Computed values

Task: estimate the r2SCAN+U+rVV10 result for NH4V3O7 [P-1].
Answer: single-crystal elastic constant C24 -10.7 GPa, single-crystal elastic constant C25 -3.7 GPa, single-crystal elastic constant C26 -5.8 GPa, single-crystal elastic constant C34 -0.3 GPa, single-crystal elastic constant C35 -5.3 GPa and single-crystal elastic constant C36 -6.4 GPa

Task: estimate the r²SCAN result for scandium magnesium nitride (Sc3MgN) [Cm].
Answer: single-crystal elastic constant C44 57.4 GPa, single-crystal elastic constant C55 21.9 GPa, single-crystal elastic constant C66 34.6 GPa, single-crystal elastic constant C15 17.3 GPa, single-crystal elastic constant C25 -12.3 GPa and single-crystal elastic constant C35 -19.7 GPa

Q: What does r²SCAN give for Sc6Ge2PSe3 [C2/m]?
A: The single-crystal elastic constant C44 is 76.0 GPa, the single-crystal elastic constant C55 is 52.6 GPa, the single-crystal elastic constant C66 is 48.3 GPa, the single-crystal elastic constant C15 is 12.6 GPa, the single-crystal elastic constant C25 is -5.7 GPa and the single-crystal elastic constant C35 is -5.8 GPa.

Task: estimate the r2SCAN+rVV10 result for C12H8IN3 [P-1].
Answer: single-crystal elastic constant C11 17.1 GPa, single-crystal elastic constant C12 7.8 GPa, single-crystal elastic constant C13 7.2 GPa, single-crystal elastic constant C22 32.4 GPa, single-crystal elastic constant C23 7.9 GPa and single-crystal elastic constant C33 32.0 GPa